Crystal & Case & Functional & Remark & Barrier height referenced to the adsorbed state [eV] & Transition-state energy relative to the separated reactants [eV] & Reverse activation energy [eV] \\
\hline
H-covered GaP(001)-2×2 & reaction GaCH3(g) + H* → GaH(CH3)* (insertion in a surface bond) at a surface P atom, one H on each dimer, 1.18 nm² cell & HSE06-D3(BJ)//r²SCAN+rVV10 & not checked against measurements & 0.65 & -0.28 & 1.52 \\